Simulation summary

According to PBEsol, Ag$_3$Na$_3$O$_2$I$_2$ in P-4m2, No. 115 ((001) in-plane biaxial strain of +2%) has a lattice constant a of 4.728 Å, a lattice constant c of 8.826 Å, a density of 5.709 g/cm³, a mean distance to the nearest neighbour of 2.455 Å, a shortest distance from Ag to its first shell of neighbours of 2.148 Å and a longest distance from Ag to its first shell of neighbours of 2.373 Å.